Calculated properties

Calculations on a substitutional Si impurity at the Ga site (site 1 of 3) in Ga₄Pd₃PtSr₂ (P4̄m2) (site fraction 1/16) with v2-sregTM yield a D(E) averaged from about 0.4 eV below to about 0.4 eV above E_F of 0.510 states/eV per atom.
Calculations on Hf₂Se₃Te (C2/m) with HSE06+D3(BJ) yield a D(E) averaged from about 0.4 eV below to about 0.4 eV above E_F of 0.092 states/eV per atom.
With r2SCAN+SOC, we obtain for a substitutional Al impurity at the Si site (next to 6 Sc and 3 Zr) in ScSiZr (P31m) (site fraction 1/18) a D(E) averaged from about 0.4 eV below to about 0.4 eV above E_F of 0.988 states/eV per atom.
Calculations on a neutral Te vacancy (next to 3 Cr and 1 In) in InCr3VTe8 (R3m) (26-atom cell) with vdW-DF2 yield a D(E) averaged from about 0.4 eV below to about 0.4 eV above E_F of 0.451 states/eV per atom, an electron spin polarization in an energy window around E_F of 75.74 %, a total spin magnetic moment of the cell of 19.99 μ_B and a maximum local spin moment of 3.058 μ_B.
With r2SCAN meta-GGA, we obtain for neutral antisite Au on the Ni sublattice in Au₄Cu₂Ni (I4/mmm) (cell size N_atoms = 28) a D(E) averaged from about 0.4 eV below to about 0.4 eV above E_F of 0.386 states/eV per atom.
Calculations on a substitutional Mo impurity at the Au site in purple plague (AuAl₂) (Fm3̄m) (dopant: Mo, 25%) with DFT-LDA yield a D(E) averaged from about 0.4 eV below to about 0.4 eV above E_F of 0.438 states/eV per atom.
With optB88-vdW, we obtain for B1 lanthanum antimonide a D(E) averaged from about 0.4 eV below to about 0.4 eV above E_F of 0.173 states/eV per atom.
With DFT (PBEsol), we obtain for a substitutional Cr impurity at the vanadium site (14-fold site) in V₈W (I4/mmm) (site fraction 1/24) a D(E) averaged from about 0.4 eV below to about 0.4 eV above E_F of 1.383 states/eV per atom.